We ran rev-vdW-DF2 on SiH4 adsorbed on Ir(111) precovered with 7.8 Cl per nm² (1.03 nm² cell) (remark: this method missed its lab check on clean surfaces; a pose with a barely broken bond is lower; an adsorbed state may be short-lived; only a state on top of the layer, and a chemisorbed one may have been missed; it may split as it lands; the search may have missed a lower arrangement of the layer) and found that its E_ad (negative = bound) is -0.18 eV.